Calculations on O_i near the SiO2/4H-SiC(11-20) interface (7.4 Å into 4H-SiC from interface 2, bonded to 1 C + 1 Si at charge 0 and to 4 Si at charge -2) with HISS (remark: one site in one model; the same calculation in HSE06 missed its lab check) yield an effective correlation energy U_eff at charge state -1 of -2.09 eV.

Calculations on interstitial O near the HfSiO4/Si(001) interface (d = 0.5 Å into Si, interface 2, lower Si (001)/HfSiO4, q = +2: bonded to 3 Si, q = -2: bonded to 2 Si) with TASK (remark: one site in one model; its rebonding leaves an atom further out short of a bond; the same calculation in HSE06 missed its lab check) yield an effective correlation energy U_eff at charge state -1 of -3.04 eV.

With r2SCAN, we obtain for a Si vacancy close to the SiO2/strained Si0.75Ge0.25(110) interface (in-plane lattice constant of Si) (distance into Si0.75Ge0.25 from interface 1: 0.8 Å, first coordination shell of 1 O and 3 Si) (remark: one site in one model; includes a wider rearrangement of the stack; a charge may be bound only by the small cell; the same calculation in HSE06 missed its lab check) an effective correlation energy U_eff at charge state 0 of 0.42 eV and an effective correlation energy U_eff at charge state -1 of 0.69 eV.

Calculations on interstitial O near the interface of amorphous Al2O3 on amorphous InGa3Zn2O8 (2.4 Å into the amorphous Al2O3 from interface 1, bonded to 3 Al + 1 O at charge 0, bonded to 4 Al at charge -2) with r2SCAN (remark: one site in one model; the same calculation in HSE06 missed its lab check) yield an effective correlation energy U_eff at charge state -1 of -0.18 eV.

Calculations on N_O point defect close to the interface of amorphous SiO2 on amorphous InGaZnO4 (at a depth of 3.0 Å in amorphous InGaZnO4 from interface 1, with 1 Ga, 1 In and 2 Zn nearest neighbors) with HSE06 (remark: one site in one model; includes a wider rearrangement of the stack; not converged with the cell's size; its depth differs with its charge; this method missed its lab check) yield an effective correlation energy U_eff at charge state +1 of 1.29 eV and an effective correlation energy U_eff at charge state 0 of -0.78 eV.

With HISS, we obtain for H_i near the Si3N4/GaN(1-100) interface (0.0 Å from interface 2 on the GaN side, binds 1 N when charged +1 and 1 Si when charged -1) (remark: one site in one model; the defect moves or rebonds away from this site; the H stays a proton, with its electrons on the stack's own atoms; its depth differs with its charge; the same calculation in HSE06 missed its lab check) an effective correlation energy U_eff at charge state 0 of -1.02 eV.

Calculations on a Ga vacancy near the Al2SiO5/GaN(0001) interface (0.8 Å into GaN from interface 1, Ga-polarity (0001) face of GaN touching Al2SiO5, 3 bonds to N and 1 to O) with TASK (remark: one site in one model; the same calculation in HSE06 missed its lab check) yield an effective correlation energy U_eff at charge state -2 of 0.75 eV.

With TASK, we obtain for an O vacancy near the interface of amorphous HfO2 on single-layer WSe2 (4.6 Å from interface 1 in a-HfO2, coordinated by 4 Hf) (remark: one site in one model; a lower structure may be missing; the same calculation in HSE06 missed its lab check) an effective correlation energy U_eff at charge state +1 of -0.48 eV.

Calculations on an O vacancy near the interface of monoclinic ZrO2(001) on amorphous SiO2 (distance to interface 2 = 0.6 Å, in a-SiO2, nearest neighbors 1 × Si, 1 × Zr) with TASK (remark: one site in one model; not converged with the cell's size; the same calculation in HSE06 missed its lab check) yield an effective correlation energy U_eff at charge state +1 of -1.22 eV.

With HSE06 (relaxed in HSE06), we obtain for an interstitial O2 molecule in amorphous In-Ga oxide (In:Ga = 1:5) (at a site beside a void where it rests at charge 0 as a triplet O2 molecule, with O bonded to In at 2.55 Å, and O bonded to no metal) (remark: a learned potential made the glass; not checked against measurements, and a related check on crystals missed; one site in one model; includes a lasting rearrangement of the glass) an effective electron–electron correlation energy U of 0.41 eV.

With TASK, we obtain for interstitial O near SiO2 on polar Al0.25Ga0.75N faces (2.4 Å into the Al0.25Ga0.75N from interface 2, the N face, (000-1), of Al0.25Ga0.75N against SiO2, bonded to 2 Al + 2 Ga at charge +2, bonded to 2 Al + 1 Ga at charge -2) (remark: one site in one model; includes a wider rearrangement of the stack; not converged with the cell's size; an unsure charge correction; the same calculation in HSE06 missed its lab check) an effective correlation energy U_eff at charge state -1 of -1.08 eV.

With HISS, we obtain for a Ge vacancy near the interface of HfO2 on Ge(001) (7.5 Å into the Ge from interface 1, the upper (001) face of Ge against HfO2, at a site bonded to 4 Ge) (remark: one site in one model; not converged with the cell's size; the same calculation in HSE06 missed its lab check) an effective correlation energy U_eff at charge state -2 of 0.35 eV.